DFT results

Y2Be2[B2O6(OH)](OH)3 (space group P21) was studied in r²SCAN, where its E_form equals -2.6 eV atom⁻¹.

Within r²SCAN, YZnGaO4 (space group P4_122) is found to have an E_form of -2.5 eV atom⁻¹.

Within r²SCAN, BaFe2TeO6 (space group Cmc2_1) is found to have an E_form of -1.8 eV atom⁻¹.

Within r²SCAN, Cr5Ge (space group C2/c) is found to have an E_form of 0.0 eV atom⁻¹.